| compound | symmetry | theory | γ_surf [J/m^2] |
|---|---|---|---|
| trigonal F2SSr2 (01-13) | P-3m1 | r2SCAN meta-GGA | 0.55 |